Calculated properties

[r²SCAN] intermetallic NbIn2 (space group P4/mmm, no. 123): bulk modulus = 100 GPa
[r²SCAN] intermetallic TiAgIn2 (space group P4/mmm, no. 123): bulk modulus = 88 GPa